Si dangling bond backed by two Si and one Ge near the interface of the HfO2/SiO2 stack on Si0.75Ge0.25(001) strained to Si, 0.4 Å into the Si0.75Ge0.25 from interface 1, the upper (001) face of Si0.75Ge0.25 against SiO2, total charge 0, reaction: Si• + NH3 → Si-NH2 + H | r2SCAN+rVV10 + transition-state theory with a kT/h prefactor (remark: one path at one site in one model; the bonds that change differ from those named; the released atom ends up bonded, not free; not checked against measurements) | log10(kf/s⁻¹) with zero-point energy correction at 125 °C -1.6 | log10(kf/s⁻¹) with zero-point energy correction at 400 °C 4.6